First-principles data

low-density amorphous structure of InGaZnO₄ at 5.24 grams per cubic centimetre, H atom (neighbours Zn at 1.60 Å (which has 3 O), Zn at 1.73 Å (4 O); nearest O at 2.53 and 2.55 Å) at interstitial H (charge -1; as H on metal; nearest metals Zn at 1.6 Å, Zn at 1.7 Å, Ga at 2.7 Å, Zn at 3.1 Å and In at 3.1 Å); HSE06 on r²SCAN geometries (remark: such values missed their lab check, which had only other elements; a learned potential made the glass; usually not the lowest form at this charge); ²H quadrupole coupling constant C_Q: 0.091 MHz; electric field gradient asymmetry parameter: 0.02